{"compound": "Cu₂NiSn", "space_group": "Pm", "system": "uniaxial [100] strain of -1%", "method": "DFT-PBEsol", "DOS near E_F (about ±0.2 eV) [states/eV per atom]": 0.444, "energy difference ΔE with respect to the unstrained lattice [meV atom⁻¹]": 0.528, "uniaxial stress σ (positive in tension) [GPa]": -1.120}
{"compound": "CdI2-type HfS₂", "system": "+1% isotropic strain within the (0001) plane", "method": "PBE+D3(BJ)", "unit cell dimension a [Å]": 3.634, "lattice parameter c [Å]": 5.733, "crystallographic density D_x [g/cm³]": 6.144, "⟨d_NN⟩ [Å]": 2.543, "shortest S–X distance (X in the first shell) [Å]": 2.543, "distance from sulfur to the furthest atom in its first coordination sphere [Å]": 2.543, "lab value": "unstrained HfS2 (1T, P-3m1): a = 3.63 Å; unstrained HfS2 (hexagonal, P-3m1): density 6.03 g/cm³ (theoretical density)"}
{"compound": "CdZn₆O₇", "space_group": "Imm2", "system": "+2.4% isotropic strain within the (010) plane", "method": "DFT-PBEsol", "atomic volume [Å3/atom]": 12.7}
{"compound": "SnSi3", "space_group": "P21/m", "system": "on the lattice of GeSi3", "method": "DFT-r2SCAN", "remark": "doubtful", "DOS near E_F (about ±0.2 eV) [states/eV per atom]": 0.135}